First-principles data

At the r2SCAN meta-GGA level, CrPd4CuGa2 (space group P4/mmm, #123) shows a magnetic moment of 0.56 μB per atom.
According to r2SCAN meta-GGA, CaLa3In2 (space group Pmma, #51) has a magnetic moment of 0.16 μB per atom.
At the r2SCAN+U level, K3U2NpO9 (space group P-3m1, #164) shows a magnetic moment of 0.00 μB per atom.
At the r2SCAN+U level, Gd6PuO12 (space group R-3, #148) shows a magnetic moment of 0.00 μB per atom.
At the r2SCAN meta-GGA level, Hf4CoGa (space group P4/mcc, #124) shows a magnetic moment of 0.00 μB per atom.
According to r2SCAN+U, Tl2FeF6 (space group P-1, #2) has a magnetic moment of 0.46 μB per atom.
According to r2SCAN+U, SrLa2Mn3O9 (space group P-3m1, #164) has a magnetic moment of 0.73 μB per atom.
According to r2SCAN+rVV10, FeTa2Se6 (space group C2/m, #12) has a magnetic moment of 0.00 μB per atom.
At the r2SCAN+U level, Li2FeCrO4 (space group P-1, #2) shows a magnetic moment of 0.25 μB per atom.
According to r2SCAN meta-GGA, Li2CdUS4 (space group P2/m) has a magnetic moment of 0.25 μB per atom.
At the r2SCAN meta-GGA level, L12 MnPt3 (space group Pm-3m, #221) shows a magnetic moment of 1.14 μB per atom. Experiment gives it a saturation moment per atom of 1.01 μB (Cu3Au type, 0 K, ordered state).
At the r2SCAN meta-GGA level, C15 HfCo2 (space group Fd-3m, #227) shows a magnetic moment of 0.68 μB per atom.
According to r2SCAN meta-GGA, AgRe2O2F6 (space group C2/m, #12) has a magnetic moment of 0.00 μB per atom.
According to r2SCAN meta-GGA, HfTiRuIr (space group F-43m, #216) has a magnetic moment of 0.12 μB per atom.
According to r2SCAN meta-GGA, VWPd6 (space group P-6m2) has a magnetic moment of 0.18 μB per atom.
At the r2SCAN+U level, Rb2Pu(BO3)2 (space group R-3m, #166) shows a magnetic moment of 0.36 μB per atom.
According to r2SCAN meta-GGA, La3PtCu (space group P-1, #2) has a magnetic moment of 0.05 μB per atom.
At the r2SCAN meta-GGA level, FeZn2Ga (space group I4/mmm) shows a magnetic moment of 0.00 μB per atom.
At the r2SCAN+U+rVV10 level, KWCl6 (potassium hexachlorotungstate(V)) (space group C2/c, #15) shows a magnetic moment of 0.00 μB per atom.
According to r2SCAN+rVV10, Rb2La2NpS6 (space group C2/m, #12) has a magnetic moment of 0.27 μB per atom.
According to r2SCAN meta-GGA, Cr2Co5Ni4 (space group C2/m, #12) has a magnetic moment of 0.97 μB per atom.
At the r2SCAN meta-GGA level, K2UTe3O12 (space group R-3m, #166) shows a magnetic moment of 0.00 μB per atom.
At the r2SCAN+U level, LaW8O24 (space group I4/mmm, #139) shows a magnetic moment of 0.00 μB per atom.
At the r2SCAN meta-GGA level, BaRhNpS3 (space group P2_1/m, #11) shows a magnetic moment of 0.56 μB per atom.